DFT-r2SCAN predicts that K2PdBr2F2 in Cm, no. 8 has a computed band gap of 1.40 eV.
isotropic Eliashberg theory in PBEsol gives Pt2ZnGe3 in P-4m2 a superconducting temperature by isotropic Eliashberg theory of 0.5 K.